formula & space group & system & method & computed energy band gap [eV] \\
\hline
K2TeBr4I2 & C2/m & -3% biaxial strain in the (010) plane & HSEsol & 2.37 \\
Cs₃H₃MoO₃ & No. 146 & on the lattice of Cs3MoO3F3 & HSEsol & 3.86 \\